Simulation summary

Formula	Symmetry	Functional	Remark	Result
Cs₂GeCl₄	No. 18	derived from HSE06, and from the study of self-trapping (r²SCAN+rVV10, with the carrier's self-interaction removed)	-	theoretical band gap less the depth of the self-trapped hole's level 1.84 eV
Bi₃O₄F	No. 197	r2SCAN meta-GGA	-	formation energy -1.53 eV per atom
CuPt-ordered In2SbAs	R3m	r²SCAN+rVV10	-	density 5.64 g/cm³; energy above competing phases 27 meV/atom; cohesive energy 3.04 eV/atom; states at Fermi level 0.01 per eV per atom
KBa₇Bi₃Se₃	No. 146	HSE06 hybrid DFT	-	theoretical least direct gap 1.49 eV; theoretical band gap with spin-orbit coupling 1.06 eV
(110)-oriented Mg₅FeSiO₈ surface	No. 71	r2SCAN meta-GGA	-	surface energy 0.97 J/m²
CaY(BO3)(CO3)	P2/c	r2SCAN meta-GGA	-	formation energy -2.87 eV per atom
EuTiW17S35	P3m1	r²SCAN+rVV10	the magnetic order is undecided	net magnetic moment 0.13 μB per atom
Ba2Mg8Mn3Rh6Pd6	R-3m	r²SCAN+rVV10	-	volume 18.1 Å³ per atom